Simulation summary

IrRb2F6 (space group P-3m1) / GGA-PBEsol (remark: doubtful: it includes the strain energy of another functional's geometry) / formation energy from the elements: -2.2 eV/atom
SbVC2, two-dimensional crystal / PET-MAD-S 1.6 (machine-learned potential) / lowest optical-branch frequency at the BZ center (negative for an imaginary mode): 100.4 cm-1
MoTiS4 (space group P-6m2) / GFN1-xTB (tight binding) (remark: doubtful: it relaxed to a cell whose proportions differ from the given one's by over 8%) / volume: 18 Å³/atom
PbSi3C2Ge2 (space group P3m1), at 2 GPa / DFT-LDA (remark: doubtful: the k-mesh, or the interpolation on it, may be too coarse) / average DOS within approximately ±0.2 eV of the Fermi level: 0.172 states/eV per atom
CdHgBr4 (space group P-4m2), +1% biaxial strain in the (001) plane / PBE+D3(BJ) / lattice parameter a: 4.216 Å / unit-cell edge length c: 11.21 Å / ρ_calc: 5.271 g/cm^3 / nearest-neighbor distance averaged over all atoms: 2.652 Å / smallest first-neighbour distance of mercury: 2.668 Å / distance from mercury to the furthest atom in its first coordination sphere: 2.668 Å
NbGaS2Se2 (space group P2/m), lattice fixed to that of GaVS2Se2 / PBE+D3(BJ) / nearest-neighbor distance averaged over all atoms: 2.469 Å / avg. NN distance at the Nb site (6 neighbors): 2.478 Å
FeRuBi2O6 (space group P4/mmm) / DFT-LDA (remark: doubtful: it includes the strain energy of another functional's geometry) / formation energy from the elements: -1.2 eV/atom
NiRuGe2 (space group P4/mmm), under biaxial strain of +1.5% in the (001) plane / GGA-PBE (remark: without LO-TO splitting) / highest optical phonon frequency at Γ: 245 cm-1
Zn3S2Se (space group P3m1), under biaxial strain of -1.2% in the (11-20) plane / Stillinger-Weber (force field) / strain energy Es: 2.584 meV/atom / average in-plane normal stress (+ tensile, − compressive): -1.702 GPa
BiAlSc2O6 (space group R3) / SevenNet-0 (machine-learned potential) / stiffness matrix element C44: 61.90 GPa / Poisson's ratio from the Hill-averaged bulk and shear moduli: 0.324 / polycrystalline P-wave velocity: 6.362 km/s / aggregate shear-wave velocity VS: 3.249 km/s / Debye temperature from elastic constants: 471.5 K
NbTaC (space group P-3m1), under biaxial strain of -1.5% in the (11-20) plane / DFT-LDA (remark: doubtful) / strain energy Es: 9.935 meV/atom
GaInN2 (space group P3m1) / PET-OMAD-S (machine-learned potential) / stiffness matrix element C44: 55.38 GPa
Mn3BN3 (space group P4/mmm), lattice fixed to that of Zn3BN3 / GGA-PBEsol / magnetic moment per atom: 1.6 Bohr magnetons per atom
Co2Ge (space group Pnma) / SCAN / average DOS within approximately ±0.4 eV of the Fermi level: 0.658 states/eV per atom / spin polarization P close to the Fermi level: -36.40 % / maximum site-projected spin moment: 1.143 Bohr magnetons
CuBS2 (space group I-42d), under biaxial strain of +0.5% in the (001) plane / DFT-LDA / strain energy Es: 0.420 meV/atom / average in-plane normal stress (+ tensile, − compressive): 0.991 GPa
h-WO3 (space group P6/mmm), at 1.5 GPa / GGA-PBEsol (remark: doubtful) / harmonic mean of the directional hole effective masses: 1.860 m0